SevenNet-l3i5 (machine-learned potential) run on rhombohedral Si2CGe (space group R3m, No. 160) finished: volume = 15.7 Å³ per atom
vdW-DF run on cubic MnAu (space group Pm-3m, No. 221), ε_[001] = +1%, uniaxial finished: volume = 17.5 Å³ per atom
PBE+D3(BJ) run on trigonal HfSnS2Te2 (space group P3m1, No. 156), -0.5% biaxial strain parallel to (0001) finished: volume = 26.2 Å³ per atom
DFT (PBE) run on orthorhombic TaRuRhCo (space group Pmmm, No. 47), at a pressure of 7.5 GPa finished: volume = 13.5 Å³ per atom